DFT results

hafnium tantalum silicide (HfTaSi2) (space group R-3m, no. 166), (11-20) surface, 7.3 Å thick
functional: PBE
DOS within ~0.2 eV of E_F: 0.526 states/eV per atom

dicobalt boride (space group I4/mcm, no. 140)
functional: LDA
remark: doubtful: it includes the strain energy of another functional's geometry
formation energy per atom: -0.34 eV/atom

zinc-blende Si0.5Ge0.5
functional: LDA
mean atomic volume: 20.6 Å³/atom

ZrTiSi4 (space group F222), neutral Si vacancy (next to 9 Si, 3 Ti and 2 Zr), 36-atom cell
functional: r2SCAN
DOS within ~0.4 eV of E_F: 0.404 states/eV per atom

rock-salt cesium chloride (space group Fm-3m, no. 225), (001) surface, 3.4 Å thick
functional: PBE+D3(BJ)
valence band maximum below the vacuum level: 5.35 eV
lab value: CsCl (Pm-3m): ionisation energy 7.71 eV (photoelectric threshold)

CoAuCuIn (space group F-43m)
functional: PW91
DOS within ~0.2 eV of E_F: 0.666 states/eV per atom
average electron speed at the Fermi level: 4.480 10⁵ m/s

HfZrS2TeSe, sheet
functional: HSEsol
remark: doubtful: the step to a band edge, which was taken from another method's bands, may not hold here
computed VBM–CBM gap: 0.00 eV

C40 NbSi2 (space group P6222), (0001) surface, 10.9 Å film
functional: PBE
DOS within ~0.2 eV of E_F: 0.750 states/eV per atom

TiMoS2Se2 (space group P-6m2, no. 187), Br substituting for S (Br_S), 1 in every 8 substituted
functional: PBEsol
remark: doubtful: it includes the strain energy of another functional's geometry
substitution energy E_sub: -0.48 eV

niobium molybdenum selenide (NbMoSe4) (space group Pmma, no. 51), 2D sheet, thickness of 4 layers
functional: PBE+D3(BJ)
remark: doubtful: the cell may not be fully relaxed
electron work function: 5.54 eV

ordered Sc0.6Al0.4N (space group C2/m, no. 12)
functional: PBEsol
lattice constant a: 10.14 Å
unit cell dimension b: 3.065 Å
c-axis length: 7.482 Å
crystallographic density D_x: 4.248 g/cc
average nearest-neighbor distance ⟨d_NN⟩: 2.102 Å
interaxial angle β in the conventional cell: 119.6 degrees

NbMo2WS3Se5 (space group Pm, no. 6)
functional: LDA+SOC
remark: doubtful
DOS within ~0.4 eV of E_F: 0.267 states/eV per atom

wurtzite AlP (space group P63mc), (11-20) surface, 3.9 Å film
functional: PBE
electron affinity χ: 3.76 eV

Ga3Al3As2Sb4 (space group P1, no. 1), Sn substituting for Al (Sn_Al) (next to 2 As and 2 Sb), 1 in every 6 substituted
functional: PBEsol
remark: doubtful
substitution energy E_sub: 0.72 eV

PtCu2 intermetallic (space group I4/mmm, no. 139), (100) surface, 6.9 Å thick
functional: rev-vdW-DF2
electron work function: 4.91 eV

2H-molybdenum diselenide, neutral Mo self-interstitial (Mo_i), Se-rich case, periodic cell with 24 atoms
functional: MACE-MPA-0 (machine-learned potential)
remark: doubtful: it includes the strain energy of another functional's geometry
formation enthalpy: 4.18 eV

CdZnSiO4 (space group Imma, no. 74)
functional: PBE+D3
CBM effective mass: 0.27 m0

calcium, (110)-oriented film, slab thickness of about 14 Å
functional: PBEsol
electron work function: 2.83 eV

MoSi2-type Ti2Zn, (001) surface, 21.4 Å thick
functional: PBE
DOS within ~0.2 eV of E_F: 1.191 states/eV per atom

ordered GeS0.5Se0.5 (space group Pmc21, no. 26), 2D sheet, thickness of 2 layers
functional: rev-vdW-DF2
remark: doubtful
electron affinity χ: 3.79 eV

ordered Sn0.5Ge0.5S (space group Pmc21, no. 26)
functional: LDA
mean atomic volume: 21.3 Å³/atom

YGaScInN4 (space group Pmm2, no. 25)
functional: SevenNet-0 (machine-learned potential)
remark: doubtful: the cell and its end members may not have kept one structure
E_mix (ref. Y2ScInN4 and Ga2ScInN4, both Pmmm): 15.03 meV atom⁻¹

In6P5Sb (space group P1, no. 1), neutral antisite P on the In sublattice (P_In) (site 5 of 6), calculated in a cell of 36 atoms
functional: PBEsol
mean outward relaxation of the nearest neighbours around the defect: -0.122 Å
largest host-atom relaxation distance: 0.237 Å

HgZnSSe (space group P3m1, no. 156)
functional: Stillinger-Weber (force field)
mean atomic volume: 23.9 Å³/atom